* Ga2AlSe3 [P-3c1]: r²SCAN heat of formation -0.75 eV per atom
* RhAl2 [Fm-3m], (110) surface: r²SCAN E<sub>vac</sub> − E<sub>F</sub> 4.46 eV
* Cd<sub>6</sub>HfO<sub>8</sub> [Fm-3m]: r²SCAN K<sub>0</sub> 129 GPa
* Na<sub>2</sub>NiO<sub>3</sub> [Fddd]: r²SCAN+U K<sub>0</sub> 121 GPa
* KGaO2 [I-42d], (110) surface, against: CdTe: band alignment in G0W0 (on r²SCAN's bands) G₀W₀ ionisation potential (IP) 7.47 eV, depth of the G0W0 quasiparticle conduction band edge below the vacuum level 1.74 eV, electron injection barrier from CdTe at the most stable face (G0W0) 2.75 eV, E<sub>v</sub>(CdTe) − E<sub>v</sub> (G0W0, lowest-energy facet) 1.18 eV, lower of the electron and hole barriers from CdTe (G0W0) 1.18 eV
* PmAlO3 [R-3c], (11-20) surface: r²SCAN surface energy σ 1.57 J/m2
* ordered W<sub>6</sub>PoSe<sub>5.5</sub>S<sub>5.5</sub> [Cm]: r²SCAN+D4 ρ<sub>calc</sub> 8.74 g cm⁻³, E<sub>hull</sub> (compound itself excluded from the hull) 43 meV/atom
* Co<sub>7</sub>AlO<sub>12</sub> [R-3]: r²SCAN heat of formation -1.56 eV per atom
* Zn<sub>2</sub>(NH<sub>2</sub>)F<sub>3</sub> [Amm2]: r²SCAN heat of formation -1.60 eV per atom
* CoB [I41/amd]: r²SCAN (remark: the magnetic order is undecided) maximum on-site magnetic moment 0.34 Bohr magnetons, J<sub>s</sub> 0.23 T, spin polarization ratio at the Fermi energy (absolute value) 26 %, energy of the lowest non-ferromagnetic order relative to the ferromagnetic state 2 meV per magnetic atom
* Ba<sub>2</sub>La<sub>8</sub>Al<sub>2</sub>Sb<sub>2</sub>O<sub>3</sub> [P4/mmm]: r²SCAN+rVV10 G-modulus 32 GPa, E 81 GPa
* ErPt<sub>6</sub>Ga<sub>3</sub> [R-3c]: r²SCAN heat of formation -0.89 eV per atom
* fluorite-type CoSi2 [Fm-3m], dilute P solute: r²SCAN solution energy of P -0.27 eV, ΔH<sub>sol</sub>(P) at saturation 0.18 eV, volume change per P solute atom -1.1 Å^3, heat of solution at saturation minus that from the element 0.44 eV
* Mo<sub>3</sub>OS<sub>5</sub> [Cmc2<sub>1</sub>]: HSE06 computed smallest valence-to-conduction band separation at the same k-point 1.49 eV, computed energy gap including spin-orbit interaction 1.47 eV
* Na<sub>3</sub>VO<sub>4</sub> [Pmn2<sub>1</sub>]: r²SCAN heat of formation -2.36 eV per atom; vs lab value: Na3VO4 (cubic): formation enthalpy -1841.4 kJ/mol, or -2.3856 eV/atom (298 K)
* KLi<sub>2</sub>P [Pmmn], (1 0 1) surface plane: r²SCAN surface energy σ 0.45 J/m2